Simulation summary

According to r²SCAN, the (100) surface of Li2Rh3Si5 (Ibam) has a γ_surf of 1.3 J/m2.

At the HSE06 level, HgNb2O6 (Pbcn) shows a calculated E_gap of 4.0 eV.

At the PBEsol level, V3C2H (R-3m) shows a calculated E_gap of 0.0 eV.

At the anisotropic Eliashberg theory in r²SCAN level, MgNi4P3 (P4/mmm) shows an anisotropic Eliashberg T_c (r2SCAN, with any spin-orbit correction) of 0.4 K.

At the r²SCAN+rVV10 level, La4BiPdSe3 (R3m) shows a K_0 of 66 GPa.

At the r²SCAN level, the (10-11) surface of Co3Ru (P-6m2) shows a γ_surf of 2.4 J/m2.

According to r²SCAN+DMFT at 600 K, paramagnetic, CaMoO3 (Pnma) (double counting: following, kelvin: 600) has a DMFT-calculated electronic gap of the paramagnet of 0.0 eV.

At the r²SCAN level, Tl4CaO3 (C2/m) shows a total magnetic moment per atom of 0.0 μB/atom.